Formula & Space group & expt. & Method & ΔE$_{f}$ [eV per atom] \\
\hline
La$_{4}$Ir$_{2}$Se & R-3m & - & r²SCAN+rVV10 & -1.1 \\
Ra$_{2}$CuSi$_{2}$O$_{7}$ & P-42$_{1}$m & - & r2SCAN & -2.7 \\
CsHgAlF$_{6}$ & Imma & - & r2SCAN & -3.0 \\
LiGdUF$_{8}$ & I-4 & - & r²SCAN+U & -4.0 \\
Ca$_{4}$VF$_{10}$ & C2/m & - & r²SCAN+U & -4.0 \\
Pd$_{2}$PtBi$_{2}$ & R-3m & - & r2SCAN & -0.2 \\
Ba$_{2}$Pd$_{3}$In$_{5}$ & Ibam & - & r2SCAN & -0.6 \\
Na$_4$NiO$_6$Ru & No. 5 & - & r²SCAN+U & -1.5 \\
CrSbS$_{2}$ & R-3m & - & r2SCAN & -0.7 \\
Mg$_{2}$Cu$_{3}$Zn & R-3m & - & r2SCAN & -0.2 \\
SrCuBi & P-6m2 & - & r²SCAN+rVV10 & -0.6 \\
AcP$_{5}$ & P2$_{1}$/m & - & r2SCAN & -0.7 \\
La$_{2}$MgPd$_{4}$Si$_{3}$ & P-4m2 & - & r2SCAN & -0.9 \\
Rb2CrI5 & Cm & - & r²SCAN+U+rVV10 & -1.1 \\
CuF$_{2}$ & Pbcn & CuF2 (P21/c): formation enthalpy = -531 kJ/mol (298 K) & r2SCAN & -1.8 \\
Mg$_{2}$GaTaN$_{4}$ & Pmn2$_{1}$ & - & r2SCAN & -1.1 \\
Ti$_{2}$RhPt$_{9}$ & P4/mmm & - & r2SCAN & -0.6 \\
Rh$_{3}$IrZn$_{2}$ & P4/mmm & - & r2SCAN & -0.2 \\
TlSrO$_{2}$Cl & P2$_{1}$/m & - & r2SCAN & -1.8 \\
W6Mo & R-3 & - & r2SCAN & 0.0 \\
CsKMgCl4 & P21/m & - & r²SCAN+rVV10 & -2.3 \\
LaPdAgSn2 & I-4m2 & - & r2SCAN & -0.6 \\
Y$_{3}$Zn$_{11}$ & Immm & - & r2SCAN & -0.4 \\
Ag$_{5}$Al$_{2}$ & C2/m & - & r2SCAN & 0.0 \\
Sr$_{4}$OF$_{6}$ & P4$_{2}$/nmc & - & r2SCAN & -4.0 \\
antifluorite Rb2Te & Fm-3m & - & r²SCAN+rVV10 & -1.2 \\
HfFePt$_{2}$ & I4/mmm & - & r2SCAN & -0.8 \\
Y$_{6}$NiPd & Pmc2$_{1}$ & - & r2SCAN & -0.3 \\
YV$_{6}$Sn$_{4}$Ge$_{2}$ & P6/mmm & - & r2SCAN & -0.4 \\
Pt6ZnGa8 & R-3 & - & r2SCAN & -0.6 \\
YHf2Rh3 & P4/mmm & - & r2SCAN & -0.9 \\
TlPm(SO$_{4}$)$_{2}$ & C2/m & - & r2SCAN & -2.0 \\